Within DFT-HSE06, the N-Ta pair ($\mathrm{N_{O}}$–$\mathrm{Ta_{Hf}}$) in monoclinic HfO$_{2}$ (ground-state configuration in each charge state) (remark: the pair may not be bound; the supercell may bias an open shell's anisotropy; its two charges lie on unlike sites or axes; not checked against measurements) is found to have a defect level E(+3/0) − E$_{v}$, hydrostatic strain with ΔV/V₀ = -1.5% of 1.399 eV, a defect level E(+3/0) − E$_{v}$, hydrostatic strain with ΔV/V₀ = +1.5% of 1.441 eV, a CTL (+3/0) referenced to the valence band edge, -2% in-plane biaxial strain on (001) of 1.457 eV, a CTL (+3/0) referenced to the valence band edge, +2% in-plane biaxial strain on (001) of 1.452 eV, an ε(+3/0) − E$_{VBM}$ under [100] uniaxial stress at -1% strain of 1.427 eV and an ε(+3/0) − E$_{VBM}$ under [100] uniaxial stress at +1% strain of 1.405 eV.
a free-standing (100) film of 6 cation layers cut from polar orthorhombic (Pca21) HfO2 (polar axis c, 1×2 cell, bare, doped with 2 Dy for Hf and 1 O vacancy per 51 Å² cell, dopants in the second cation layer) was studied in r2SCAN on r2SCAN+rVV10 geometries (remark: not checked against measurements), where its solution energy per Dy, taking up bixbyite Dy$_{2}$O$_{3}$ and giving off monoclinic HfO$_{2}$ equals 0.539 eV per Dy and its change in the vacuum level difference across the slab relative to the undoped slab (surface closer to the dopants minus surface farther away) equals -0.06 eV.
Within r2SCAN+rVV10//rev-vdW-DF2, the sublimation 1/2 Ga2(C7H17N2O)2(Me)4(s) → GaC9H23N2O(g) (C7H17N2O has SMILES CN(C)CC([O-])CN(C)C) (molecular crystal, space group P-1, Z = 1 per primitive cell, hypothetical packing taken from the In analogue, ordered model of a disordered crystal) (remark: the same calculation in rev-vdW-DF2 missed its lab check on differences between like compounds) is found to have a ΔH$_{subl}$ at T = 298 K of 122.0 kJ/mol.
Within rev-vdW-DF2//r2SCAN+rVV10, the etch step (*N)2(*NH)SiF + HF(g) + HF(g) → (*N)2SiF2···*NH2 + HF(g) (HF adding across the Si-N back bond (to *NH), with a second HF as the proton's relay) on β-Si3N4(0001) with 6.0 NH2 and 6.0 NH per nm² (1.50 nm² cell) (remark: r2SCAN+rVV10 missed its lab check on barriers; a higher saddle may lie on the way) is found to have an activation energy from the adsorbed state of 1.13 eV, an E$_{TS}$ − E$_{separated}$ reactants of -0.49 eV, a backward barrier from an intermediate of 0.21 eV and a largest cumulative energy rise from any state to a later one on the reaction and desorption pathway of 1.79 eV.
The removal of one surface atom as GeF(g) on Ge(111), with one H on each top Ge atom, after replacing 2.4 H per nm² by F (1.25 nm² cell) was studied in r2SCAN+rVV10 (remark: not checked against measurements; an upper bound), where its E$_{removal}$ (easiest site found, any ligands from the surface) equals 4.90 eV.
Within HSE06 on r2SCAN geometries, an O atom (bonded to 3 In at 2.07 to 2.11 Å) in amorphous oxide of In and Ga in the atomic ratio 1:1 (undefected host, quenched structure no. 7) (remark: such values missed their lab check; a learned potential made the glass) is found to have a C_Q(¹⁷O) of 4.49 MHz.
The etch reaction CuCl(s) + PEt3(g) → CuCl(PEt3)(g) of CuCl bulk phase (space group F-43m) was studied in HSE06-D3(BJ)//r2SCAN+rVV10 (remark: only r2SCAN+rVV10 has a lab check's verdict), where its energy of the overall reaction per atom removed equals 0.12 eV.
Within DFT-r2SCAN, Ta at the Σ13 (510) symmetric tilt grain boundary about [001] in fcc Cu (A = 0.98 nm² per solute) (remark: this method missed its lab check) is found to have a segregation energy at the most stable site, relative to a substitutional site in bulk Cu (negative = favorable segregation) of -1.10 eV.